DFT results

* Ag2BeSiTe4 [I-42m], (2 1 3) slab: r2SCAN meta-GGA (remark: may be polar) γ_surf 0.34 J m⁻²
* V2MoC3 [P-6m2], (20-21) slab: r2SCAN meta-GGA γ_surf 2.39 J m⁻²